DFT results

| Compound | Case | Method | Remark | Result |
|---|---|---|---|---|
| one additional O atom incorporated in an amorphous Ru$_{50}$Ta$_{50}$ matrix | in one cell, at the most stable site, with nearby atoms Ta 2.07, Ta 2.11, Ta 2.12, Ta 2.27, Ta 2.29 Å away | r2SCAN | a learned potential made the glass | vibrational frequency of O in the fixed host (lowest of three modes) 323 cm⁻¹; vibrational frequency of O in the fixed host (middle of three modes) 394 cm⁻¹; vibrational frequency of O in the fixed host (highest of three modes) 545 cm⁻¹ |
| one additional O atom incorporated in an amorphous Ti$_{42}$Si$_8$N$_{50}$ matrix | in one cell, at the most stable site, with nearby atoms Si 1.61, Ti 1.87, N 2.56 Å away | r2SCAN | a learned potential made the glass | vibrational frequency of O in the fixed host (lowest of three modes) 278 cm⁻¹; vibrational frequency of O in the fixed host (middle of three modes) 460 cm⁻¹; vibrational frequency of O in the fixed host (highest of three modes) 831 cm⁻¹ |
| one additional O atom incorporated in an amorphous Ta$_2$N matrix | one simulation box, in the deepest energy well, surrounded by Ta at 2.07, 2.11, 2.12 and 2.14 Å | r2SCAN | a learned potential made the glass | vibrational frequency of O in the fixed host (lowest of three modes) 416 cm⁻¹; vibrational frequency of O in the fixed host (middle of three modes) 459 cm⁻¹; vibrational frequency of O in the fixed host (highest of three modes) 590 cm⁻¹ |
| TS geometry for migration of atomic oxygen into Ta(110) | O coverage 1.6 atoms/nm², between the most stable subsurface sites at depths of up to 2.15 Å and 2.15–4.3 Å | rev-vdW-DF2 | - | vibrational frequency of O in the fixed host (lower of two modes across the path) 537 cm⁻¹; vibrational frequency of O in the fixed host (higher of two modes across the path) 568 cm⁻¹ |
| subsurface interstitial O under the Al-terminated Al3Ti(110) surface | the most weakly bound atom of an adsorbed layer of 5.7 O atoms/nm² (4 per cell), with the others left on the surface, most stable site 2.15 to 4.3 Å deep | rev-vdW-DF2 | - | vibrational frequency of O in the fixed host (lowest of three modes) 406 cm⁻¹; vibrational frequency of O in the fixed host (middle of three modes) 425 cm⁻¹; vibrational frequency of O in the fixed host (highest of three modes) 536 cm⁻¹ |
| an extra O atom in amorphous W2N | in one cell, at the most stable site, with nearby atoms W 1.99, W 2.05, W 2.25, N 2.27 Å away | r2SCAN | a learned potential made the glass | vibrational frequency of O in the fixed host (lowest of three modes) 320 cm⁻¹; vibrational frequency of O in the fixed host (middle of three modes) 493 cm⁻¹; vibrational frequency of O in the fixed host (highest of three modes) 666 cm⁻¹ |
| atomic O on the ferromagnetic Ni(111) surface | 2.1 oxygen atoms per square nanometre, energetically most favourable site | rev-vdW-DF2 | - | vibrational frequency of O in the fixed host (lowest of three modes) 399 cm⁻¹; vibrational frequency of O in the fixed host (middle of three modes) 400 cm⁻¹; vibrational frequency of O in the fixed host (highest of three modes) 490 cm⁻¹ |
| an extra O atom in amorphous Al60Ti40 | in one cell, at the highest saddle of the easiest endless path, with nearby atoms Al 1.83, Ti 1.91, Ti 1.98, Al 2.00 Å away | r2SCAN | a learned potential made the glass; no mode is imaginary here, as the unstable one also moves the host | vibrational frequency of O in the fixed host (lowest of three modes) 20 cm⁻¹; vibrational frequency of O in the fixed host (middle of three modes) 433 cm⁻¹; vibrational frequency of O in the fixed host (highest of three modes) 598 cm⁻¹ |
| subsurface interstitial O under the Ir(111) surface | the most weakly bound atom of an adsorbed layer of 10.3 O atoms/nm² (6 per cell), with the others left on the surface, most stable site up to 2.15 Å deep | rev-vdW-DF2 | - | vibrational frequency of O in the fixed host (lowest of three modes) 509 cm⁻¹; vibrational frequency of O in the fixed host (middle of three modes) 572 cm⁻¹; vibrational frequency of O in the fixed host (highest of three modes) 647 cm⁻¹ |
| the transition state for diffusion of O into the Si-terminated IrSi(011) surface | axes b < a < c, 1.3 O atoms/nm², between its most stable site on the surface and that up to 2.15 Å deep | rev-vdW-DF2 | - | vibrational frequency of O in the fixed host (lower of two modes across the path) 426 cm⁻¹; vibrational frequency of O in the fixed host (higher of two modes across the path) 704 cm⁻¹ |
| one additional O atom incorporated in an amorphous Ru$_{37}$Ta$_{37}$N$_{26}$ matrix | most stable site in one supercell, with Ta atoms at 2.05, 2.15 and 2.17 Å | r2SCAN | a learned potential made the glass | vibrational frequency of O in the fixed host (lowest of three modes) 268 cm⁻¹; vibrational frequency of O in the fixed host (middle of three modes) 448 cm⁻¹; vibrational frequency of O in the fixed host (highest of three modes) 511 cm⁻¹ |
| atomic oxygen incorporated interstitially just below the (110)-oriented Nb surface | 1.6 O/nm², most stable site at depth ≤ 2.15 Å | rev-vdW-DF2 | - | vibrational frequency of O in the fixed host (lowest of three modes) 325 cm⁻¹; vibrational frequency of O in the fixed host (middle of three modes) 344 cm⁻¹; vibrational frequency of O in the fixed host (highest of three modes) 572 cm⁻¹ |
| transition state for diffusion of O into the ferromagnetic Co(0001) surface | O coverage 2.1 atoms/nm², between the most stable subsurface sites at depths of up to 2.15 Å and 2.15–4.3 Å | rev-vdW-DF2 | - | vibrational frequency of O in the fixed host (lower of two modes across the path) 714 cm⁻¹; vibrational frequency of O in the fixed host (higher of two modes across the path) 719 cm⁻¹ |
| subsurface interstitial O under the Si-terminated C54-TiSi2(111) surface | axes a < b < c, 1.5 O atoms/nm², most stable site up to 2.15 Å deep | rev-vdW-DF2 | the clean surface is partly reconstructed | vibrational frequency of O in the fixed host (lowest of three modes) 377 cm⁻¹; vibrational frequency of O in the fixed host (middle of three modes) 459 cm⁻¹; vibrational frequency of O in the fixed host (highest of three modes) 522 cm⁻¹ |
| interstitial oxygen just below the aluminum-terminated (100) surface of RuAl | most stable subsurface site at depths of 2.15 to 4.3 Å, 1.4 O per nm² | rev-vdW-DF2 | - | vibrational frequency of O in the fixed host (lowest of three modes) 350 cm⁻¹; vibrational frequency of O in the fixed host (middle of three modes) 357 cm⁻¹; vibrational frequency of O in the fixed host (highest of three modes) 625 cm⁻¹ |
| interstitial oxygen just below the silicon-terminated (111) surface of CoSi$_2$ | 5 O adatoms per cell (10.1 nm⁻²), the most weakly bound one moved to its preferred site between 2.58 and 5.16 Å deep while the rest remain adsorbed | rev-vdW-DF2 | the layer reconstructs the surface, and other reconstructions may be lower; metastable, as a structure with a displaced host atom lies lower | vibrational frequency of O in the fixed host (lowest of three modes) 275 cm⁻¹; vibrational frequency of O in the fixed host (middle of three modes) 618 cm⁻¹; vibrational frequency of O in the fixed host (highest of three modes) 705 cm⁻¹ |
| atomic O on the Ni-terminated δ-Ni2Si(100) surface | axes b < a < c, the most weakly bound atom of an adsorbed layer of 9.6 O atoms/nm² (5 per cell), with the others left on the surface, most stable site | rev-vdW-DF2 | metastable, as a structure with another adatom moved lies lower | vibrational frequency of O in the fixed host (lowest of three modes) 164 cm⁻¹; vibrational frequency of O in the fixed host (middle of three modes) 491 cm⁻¹; vibrational frequency of O in the fixed host (highest of three modes) 770 cm⁻¹ |
| transition state for inward diffusion of O at CoSi(100) with mixed Co/Si termination | 1.3 oxygen atoms nm⁻², on the path linking the energetically preferred surface and subsurface (to 2.15 Å depth) positions | rev-vdW-DF2 | - | vibrational frequency of O in the fixed host (lower of two modes across the path) 517 cm⁻¹; vibrational frequency of O in the fixed host (higher of two modes across the path) 742 cm⁻¹ |
| TS geometry for migration of atomic oxygen into Rh(110) | 1.6 oxygen atoms nm⁻², on the path linking the energetically preferred surface and subsurface (to 2.15 Å depth) positions | rev-vdW-DF2 | - | vibrational frequency of O in the fixed host (lower of two modes across the path) 403 cm⁻¹; vibrational frequency of O in the fixed host (higher of two modes across the path) 503 cm⁻¹ |
| subsurface interstitial O under the Al-terminated θ-CuAl2(001) surface | the most weakly bound atom of an adsorbed layer of 9.6 O atoms/nm² (7 per cell), with the others left on the surface, most stable site up to 2.15 Å deep | rev-vdW-DF2 | the layer reconstructs the surface, and other reconstructions may be lower; a host atom moved far off its site | vibrational frequency of O in the fixed host (lowest of three modes) 240 cm⁻¹; vibrational frequency of O in the fixed host (middle of three modes) 453 cm⁻¹; vibrational frequency of O in the fixed host (highest of three modes) 588 cm⁻¹ |
| transition state for inward diffusion of O at RhAl(110) with mixed Al/Rh termination | the most weakly bound atom of an adsorbed layer of 5.3 O atoms/nm² (4 per cell), with the others left on the surface, between its most stable site up to 2.15 Å deep and that 2.15 to 4.3 Å deep | rev-vdW-DF2 | - | vibrational frequency of O in the fixed host (lower of two modes across the path) 367 cm⁻¹; vibrational frequency of O in the fixed host (higher of two modes across the path) 749 cm⁻¹ |
| the transition state for diffusion of O into the Pd(100) surface | 1.6 O atoms/nm², between its most stable site up to 2.15 Å deep and that 2.15 to 4.3 Å deep | rev-vdW-DF2 | - | vibrational frequency of O in the fixed host (lower of two modes across the path) 407 cm⁻¹; vibrational frequency of O in the fixed host (higher of two modes across the path) 569 cm⁻¹ |
| one additional O atom incorporated in an amorphous MoN matrix | most stable site in one supercell, with Mo atoms at 1.96, 2.01 and 2.31 Å | r2SCAN | a most stable site has a host atom moved to another place, and a lower one may have been missed; a learned potential made the glass | vibrational frequency of O in the fixed host (lowest of three modes) 233 cm⁻¹; vibrational frequency of O in the fixed host (middle of three modes) 461 cm⁻¹; vibrational frequency of O in the fixed host (highest of three modes) 546 cm⁻¹ |
| one additional O atom incorporated in an amorphous Ru$_{70}$Ta$_{30}$ matrix | in one cell, at the most stable site, with nearby atoms Ta 2.10, Ta 2.16, Ta 2.16, Ta 2.18, Ru 2.28 Å away | r2SCAN | a most stable site has a host atom moved to another place, and a lower one may have been missed; a learned potential made the glass | vibrational frequency of O in the fixed host (lowest of three modes) 356 cm⁻¹; vibrational frequency of O in the fixed host (middle of three modes) 420 cm⁻¹; vibrational frequency of O in the fixed host (highest of three modes) 475 cm⁻¹ |